Computed values

- amorphous InGaZnO4 of low density (5.24 g/cm³), In atom (bonded to 6 O at 2.06 to 2.49 Å), defect-free, quenched sample 4: r²SCAN (remark: such values missed their lab check, which had only other elements; a learned potential made the glass) ¹¹⁵In quadrupolar coupling constant C_Q 219 MHz, electric-field-gradient (EFG) asymmetry η 0.71
- amorphous 4:2:3 indium-gallium-zinc oxide, In atom (bonded to 6 O at 2.08 to 2.39 Å), defect-free, melt-quenched sample 3: r²SCAN (remark: such values missed their lab check, which had only other elements; a learned potential made the glass) ¹¹⁵In quadrupolar coupling constant C_Q -311 MHz, electric-field-gradient (EFG) asymmetry η 0.49
- amorphous 4:1:1 indium-gallium-zinc oxide, In atom (bonded to 5 O; 3.27 Å from the defect) at interstitial H (charge +1; as a hydroxyl; nearest metals Zn at 2.5 Å, In at 2.6 Å, Ga at 2.6 Å, In at 2.7 Å and In at 3.0 Å): r²SCAN (remark: such values missed their lab check, which had only other elements; a learned potential made the glass) ¹¹⁵In quadrupolar coupling constant C_Q 312 MHz, electric-field-gradient (EFG) asymmetry η 0.46
- amorphous 5:1:6 indium-gallium-zinc oxide, In atom (bonded to 5 O at 2.13 to 2.54 Å), defect-free, melt-quenched sample 2: LAK on r2SCAN geometries (remark: such values missed their lab check, which had only other elements; a learned potential made the glass) ¹¹⁵In quadrupolar coupling constant C_Q -184 MHz
- amorphous oxide of In and Zn in the atomic ratio 2:1, In atom (bonded to 7 O; to 5 O without the defect; 2.31 Å from the defect) at interstitial H (charge -1; as a hydroxyl; nearest metals In at 2.3 Å, Zn at 2.3 Å, In at 2.4 Å, In at 2.5 Å and In at 2.9 Å): LAK on r2SCAN geometries (remark: such values missed their lab check, which had only other elements; a learned potential made the glass; it may ionize in a larger cell; metals trap two of the electrons, and in HSE06 such forms are almost never as stable as charge +1; includes a lasting rearrangement of the glass) ¹¹⁵In quadrupolar coupling constant C_Q -292 MHz
- amorphous In-Zn oxide (In:Zn = 5:1), In atom (bonded to 5 O and 1 H; to 6 O without the defect; 1.87 Å from the defect) at an O vacancy holding two H (charge 0; as two H on metals; the missing O was bonded to 4 In and 1 Zn; nearest metals Zn at 1.7 Å, In at 2.4 Å, In at 2.6 Å, In at 2.7 Å and In at 2.7 Å): HSE06 on r2SCAN geometries (remark: such values missed their lab check, which had only other elements; a learned potential made the glass) ¹¹⁵In quadrupolar coupling constant C_Q 272 MHz
- amorphous In-Ga oxide (In:Ga = 1:1), In atom (bonded to 6 O; to 5 O without the defect; 3.09 Å from the defect) at an O vacancy (charge +2; the missing O was bonded to 1 In and 2 Ga; nearest metals Ga at 2.3 Å, Ga at 2.3 Å, Ga at 2.6 Å, Ga at 2.8 Å and In at 3.1 Å): HSE06 on r2SCAN geometries (remark: such values missed their lab check, which had only other elements; a learned potential made the glass) ¹¹⁵In quadrupolar coupling constant C_Q -425 MHz
- amorphous oxide of In and Ga in the atomic ratio 3:1, In atom (bonded to 5 O; 3.63 Å from the defect) at an O vacancy holding two H (charge 0; as two H on metals; the missing O was bonded to 3 In; nearest metals In at 1.9 Å, In at 2.1 Å, In at 2.1 Å, In at 3.7 Å and In at 3.7 Å): r²SCAN (remark: such values missed their lab check, which had only other elements; a learned potential made the glass) ¹¹⁵In quadrupolar coupling constant C_Q -280 MHz, electric-field-gradient (EFG) asymmetry η 0.15
- amorphous 10:1:1 indium-gallium-zinc oxide, In atom (bonded to 5 O at 2.12 to 2.19 Å), defect-free, melt-quenched sample 3: HSE06 on r2SCAN geometries (remark: such values missed their lab check, which had only other elements; a learned potential made the glass) ¹¹⁵In quadrupolar coupling constant C_Q 176 MHz
- amorphous In-Ga-Zn oxide (In:Ga:Zn = 3:1:2), In atom (bonded to 6 O at 2.13 to 2.33 Å), defect-free, quenched sample 1: LAK on r2SCAN geometries (remark: such values missed their lab check, which had only other elements; a learned potential made the glass) ¹¹⁵In quadrupolar coupling constant C_Q -191 MHz
- amorphous In-Ga-Zn oxide (In:Ga:Zn = 1:2:1), In atom (bonded to 6 O; 4.00 Å from the defect) at interstitial H (charge -1; as a hydroxyl; nearest metals Ga at 2.5 Å, Ga at 2.6 Å, Ga at 2.9 Å, Ga at 3.0 Å and Zn at 3.2 Å): r²SCAN (remark: such values missed their lab check, which had only other elements; a learned potential made the glass; metals trap two of the electrons, and in HSE06 such forms are almost never as stable as charge +1) ¹¹⁵In quadrupolar coupling constant C_Q 104 MHz, electric-field-gradient (EFG) asymmetry η 0.35
- am-In$_2$O$_3$, In atom (bonded to 6 O; 3.51 Å from the defect) at an O vacancy holding two H (charge 0; as two H on metals; the missing O was bonded to 4 In; nearest metals In at 2.0 Å, In at 2.1 Å, In at 2.9 Å, In at 3.2 Å and In at 3.6 Å): r²SCAN (remark: such values missed their lab check, which had only other elements; a learned potential made the glass; the structure isn't a minimum in HSE06) ¹¹⁵In quadrupolar coupling constant C_Q -192 MHz, electric-field-gradient (EFG) asymmetry η 0.89
- amorphous 2:2:1 indium-gallium-zinc oxide, In atom (neighbours O at 2.13, 2.14, 2.16, 2.22 and 2.25 Å; H at 1.87 Å; nearest metal Ga at 3.07 Å; 1.87 Å from the defect) at interstitial H (charge -1; as H on metal; nearest metals In at 1.9 Å, In at 2.0 Å, In at 2.8 Å, In at 3.1 Å and In at 3.4 Å): r²SCAN (remark: such values missed their lab check, which had only other elements; a learned potential made the glass; usually not the lowest form at this charge; the sign means little, as η is near 1) ¹¹⁵In quadrupolar coupling constant C_Q 120 MHz, electric-field-gradient (EFG) asymmetry η 0.95
- amorphous 2:1:1 indium-gallium-zinc oxide, In atom (bonded to 6 O; 3.87 Å from the defect) (the lower in coupling of 2 such) at an O vacancy holding two H (charge 0; as two H on metals; the missing O was bonded to 2 In and 2 Zn; nearest metals Zn at 2.0 Å, In at 2.1 Å, In at 2.2 Å, Zn at 2.5 Å and Zn at 3.4 Å): LAK on r2SCAN geometries (remark: such values missed their lab check, which had only other elements; a learned potential made the glass) ¹¹⁵In quadrupolar coupling constant C_Q -83 MHz
- amorphous oxide of In and Zn in the atomic ratio 1:3, In atom (bonded to 5 O; 3.83 Å from the defect) at interstitial H (charge -1; as H on metal; nearest metals Zn at 1.8 Å, Zn at 1.9 Å, In at 2.1 Å, Zn at 2.9 Å and Zn at 3.0 Å): r²SCAN (remark: such values missed their lab check, which had only other elements; a learned potential made the glass; usually not the lowest form at this charge) ¹¹⁵In quadrupolar coupling constant C_Q 68 MHz, electric-field-gradient (EFG) asymmetry η 0.82
- amorphous 3:1:1 indium-gallium-zinc oxide, In atom (bonded to 4 O and 1 H; to 5 O without the defect; 1.94 Å from the defect) at an O vacancy holding one H (charge +1; as H on metal; the missing O was bonded to 2 In and 2 Zn; nearest metals Zn at 2.0 Å, In at 2.1 Å, In at 2.4 Å, Zn at 2.6 Å and Zn at 3.1 Å): LAK on r2SCAN geometries (remark: such values missed their lab check, which had only other elements; a learned potential made the glass) ¹¹⁵In quadrupolar coupling constant C_Q -275 MHz